Simulation summary

compound & symmetry & system & method & remark & result & measured \\
\hline
C11b Ti$_2$Pd & - & silver atom occupying a palladium lattice site, 1/9 substitution & DFT (r2SCAN) & - & energy of substitution 1.53 eV & - \\
ZrCo5 & F-43m & neutral Co vacancy (16-fold site), 24-atom cell & GAM & - & electronic density of states near the Fermi level (within about 0.4 eV) 1.399 states/eV per atom; DOS spin polarization near E$_F$ -70.44 %; net spin magnetization integrated over the cell 27.64 μ_B; highest spin moment of any atom 1.869 μ_B & - \\
rhombohedral Bi$_2$Te$_3$ & R3m & 2D form, 3L & rVV10 & doubtful & electron affinity 4.84 eV & Bi2Te3 (R-3m): electron affinity 5.2 eV \\
hexagonal Ti$_3$Nb$_3$Ge$_2$Si & P-62m & (10-10) face, 5.9 Å thick & HSE12s & - & workfunction 3.94 eV & - \\